Computed values

Pb₇Se₆Te (#12), (1 0 0) face, 13.6 Å thick layer by r2SCAN+SOC (remark: doubtful: it includes the strain energy of another functional's geometry) → γ_surf 0.26 J m-2
intermetallic Ni₅Sn (#65), (1 0 0) face, 5.5 Å thick layer by MACE-MPA-0 (machine-learned potential) → γ_surf 1.99 J m-2
Ag4Al (I4/m), (110) surface, 9.0 Å film by HISS (remark: doubtful: it includes the strain energy of another functional's geometry) → γ_surf 1.07 J m-2
intermetallic MgSc₂Pt₂ (#127), (1 0 0) face, 14.9 Å thick layer by DFT-r2SCAN → γ_surf 1.60 J m-2
Ag₂GeS₂Te (#44), (0 1 0) face, 11.9 Å thick layer by DFT-HSE06 → γ_surf 0.19 J m-2
TlSe-type In₀.₅Ga₀.₅Te, (1 0 0) face, 16.5 Å thick layer by r2SCAN+rVV10 → γ_surf 0.31 J m-2
potassium rhodium arsenide (KRh₂As₂) (#139), (1 0 0) face, 7.9 Å thick layer by DFT-r2SCAN → γ_surf 1.01 J m-2
Sb₂SiV₄ (#140), (1 0 1) face, 4.2 Å thick layer by DFT-r2SCAN → γ_surf 1.45 J m-2
mercury zinc selenide (HgZn₂Se₃) (#9), (0 1 0) face, 18.5 Å thick layer by DFT (LDA) (remark: doubtful: it includes the strain energy of another functional's geometry) → γ_surf 0.48 J m-2
alpha-MoB2 (P6/mmm), (11-20) surface, 7.5 Å film by PET-OMAD-S (machine-learned potential) → γ_surf 2.42 J m-2
ScPdIn2 (C2/m), (110) surface, 11.2 Å film by AM05 (remark: doubtful: it includes the strain energy of another functional's geometry) → γ_surf 1.15 J m-2
ordered Mg₀.₂₅Cd₀.₇₅Se₀.₂₅Te₀.₇₅ (#156), (112̄0) face, 11.3 Å thick layer by DFT (LDA) (remark: doubtful: it includes the strain energy of another functional's geometry) → γ_surf 0.36 J m-2
rubidium nickel hydride (Rb₂NiH₄) (#139), (1 0 0) face, 11.7 Å thick layer by DFT-PBEsol → γ_surf 0.23 J m-2
corundum-type O₃V₂, (101̄1) face, 6.0 Å thick layer by DFT-r2SCAN → γ_surf 1.78 J m-2
potassium magnesium cadmium arsenide (KMg₂Cd₂As₃) (#166), (112̄0) face, 6.6 Å thick layer by DFT-PBEsol → γ_surf 0.56 J m-2
YPd2Si (P63/mmc), (10-10) surface, 7.3 Å film by r2SCAN+rVV10 → γ_surf 1.99 J m-2